r²SCAN gives ScSi on F-terminated diamond(001) a γ$_{int}$ of -2.54 J/m².

r²SCAN gives ScSi on Ge(111) a γ$_{int}$ of 0.19 J/m².

r2SCAN+rVV10 with HSE06 band edges gives a Ta(100) (Im$\bar{3}$m)/Ba$_2$ZnBi$_2$(010) (Ibam) stack (remark: this method failed a lab check: a barrier's change between two metals on one substrate) an n-type Schottky barrier of 0.10 eV and a p-type Schottky barrier of -0.07 eV.

HSE06+SOC gives the Hg$_{0.5}$Zn$_{0.5}$S$_{0.0625}$Se$_{0.9375}$/GaP$_{0.375}$Sb$_{0.625}$ heterojunction, coherently strained to (110)-oriented In$_{0.875}$Al$_{0.125}$P (remark: this method failed a lab check: barrier for electrons) a CBM of GaP$_{0.375}$Sb$_{0.625}$ relative to Hg$_{0.5}$Zn$_{0.5}$S$_{0.0625}$Se$_{0.9375}$ of 0.980 eV.

dielectric-dependent PBE0 predicts that amorphous Mg0.6La0.4O1.2 on monolayer MoS2 (remark: a learned potential made the glass; this method failed its lab check) has a calculated dielectric film band gap (E$_g$) of 5.393 eV.

r2SCAN+rVV10 with HSE06 band edges predicts that I-42d ZnSnAs2(110) on Amm2 BaTiO3(010) has a VBM of ZnSnAs$_2$ relative to BaTiO$_3$ of 3.23 eV and a CBM of ZnSnAs$_2$ relative to BaTiO$_3$ of 0.36 eV.

r2SCAN+rVV10 with HSE06 band edges gives a Hf$_3$Si$_2$(100) (P4/mbm)/CdS(11$\bar{2}$0) (P6$_3$mc) stack (remark: this method failed a lab check: a barrier's change between two metals on one substrate) an n-type Schottky barrier of -0.14 eV and a p-type Schottky barrier of 2.33 eV.

r²SCAN gives TiSi on Si(111) a γ$_{int}$ of 1.32 J/m².

r2SCAN+rVV10 predicts that P42/nmc ZrO2(001) on Fm-3m TaC(100) (remark: this method missed its lab check) has a static dielectric constant κ of the film's parent bulk crystal perpendicular to the interface of 18.1 and an electronic contribution to the film material's bulk dielectric constant along the normal of 4.73.

r2SCAN+rVV10 with HSE06 band edges predicts that Fm-3m Rb2SnCl6(111) on Fm-3m ThO2(111) has a VBM of Rb$_2$SnCl$_6$ relative to ThO$_2$ of -1.29 eV and a CBM of Rb$_2$SnCl$_6$ relative to ThO$_2$ of -3.54 eV.

r²SCAN predicts that a-Al$_2$O$_3$ covered by crystalline CuRe, with 2 interfacial O atoms per nm² (remark: a learned potential made the glass; this method failed its lab check) has an effective work function (EWF) of 4.734 eV.

r2SCAN+rVV10 with HSE06 band edges predicts that a PtCoO$_2$(0001) (R$\bar{3}$m)/CoAl$_2$O$_4$(111) (Fd$\bar{3}$m) stack (remark: this method failed a lab check: a barrier's change between two metals on one substrate) has an n-type Schottky barrier of 3.54 eV and a p-type Schottky barrier of 1.55 eV.

HSE06+SOC gives the GaAs$_{0.9375}$P$_{0.0625}$/Al$_{0.9375}$Ga$_{0.0625}$As heterojunction, coherently strained to (001)-oriented GaAs a CBM of Al$_{0.9375}$Ga$_{0.0625}$As relative to GaAs$_{0.9375}$P$_{0.0625}$ of 0.087 eV, a VBM of GaAs$_{0.9375}$P$_{0.0625}$ relative to Al$_{0.9375}$Ga$_{0.0625}$As of 0.527 eV, a calculated bandgap of GaAs$_{0.9375}$P$_{0.0625}$ of 1.354 eV and a calculated bandgap of Al$_{0.9375}$Ga$_{0.0625}$As of 1.968 eV.

r2SCAN+rVV10 predicts that BaMg$_2$As$_2$(0001) (P$\bar{3}$m1) covered by Ni$_2$B(101) (I4/mcm) has a shortest nearest-neighbour distance across the interface of 2.39 Å and an interfacial dipole of 1.75 eV.

r2SCAN+rVV10 predicts that PbF$_2$(111) (Fm$\bar{3}$m) covered by TiAlN$_2$(001) (P4/mmm) [rock salt (100)] (remark: this method failed a lab check: work of separation) has an interfacial work of separation of 1.70 J/m².

r²SCAN gives Zr3Ti on amorphous ZrO2 (remark: a learned potential made the glass) a Φ$_m$,vac (separated metal slab) of 3.485 eV and a work of adhesion W$_{ad}$ for rigid separation of 4.304 J/m².